DFT results

When an As dangling bond (backed by two Ga and one In) with added H near the interface of Al2O3 on In0.5Ga0.5As(110) (0.6 Å into the In0.5Ga0.5As from interface 1, the upper (110) face of In0.5Ga0.5As against Al2O3) is calculated with DFT-HSE06 (remark: one site in one model; this method missed its lab check), the A_iso(75As) of the atom with the highest spin population, q = +1 is 11.8 MHz.